Q: What does ωB97X-D3(BJ) give for the product complex of the gas-phase protolysis Ru(C2H5)Cp(CO)2 + CH3CH2OH → Ru(CH3CH2O)(C2H5)(CO)2 + CpH (2S+1 = 1)?
A: The separation of the hydrogen and carbon atoms between which the reaction forms a bond is 1.10 Å and the Mayer bond order (MBO) of the H–C bond created during the reaction is 0.92.

Q: What does ωB97X-D3(BJ) give for the transition state of the gas-phase protolysis Ga(C2H5)2(CH3O) + CH3OH → Ga(C2H5)(CH3O)2 + C2H6 (singlet path)?
A: The distance between the H and C atoms of the bond being made is 1.43 Å and the Mayer bond order between the bond-forming H and C atoms is 0.41.